[r2SCAN] WTiSi2 (space group Pmn21), (100) surface, 6.0 Å film: N(E) within ~0.2 eV of E_F = 0.612 states/eV per atom